r2SCAN+U+rVV10 predicts that the tetragonal Ni1 O2 Rb2(001) surface (space group I4/mmm, #139) (remark: about 1.0 eV more on a face of like energy) has a semilocal electron affinity χ = E_vac − E_C of 0.98 eV and a VBM depth below vacuum (semi-local functional) of 3.63 eV.

r2SCAN+rVV10 gives the rhombohedral O8 Pb1 Tl2 W2(0001) surface (space group R-3m, #166) (remark: the crystal distorts in a learned potential) a semilocal electron affinity χ = E_vac − E_C of 1.89 eV and a VBM depth below vacuum (semi-local functional) of 5.70 eV.

r2SCAN+rVV10 gives the rhombohedral lithium hexafluorotantalate(01-12) surface (space group R-3, #148) a semilocal electron affinity χ = E_vac − E_C of 3.85 eV and a VBM depth below vacuum (semi-local functional) of 10.96 eV.

r2SCAN meta-GGA predicts that the monoclinic aluminum niobate(001) surface has a semilocal electron affinity χ = E_vac − E_C of 3.54 eV and a VBM depth below vacuum (semi-local functional) of 7.58 eV.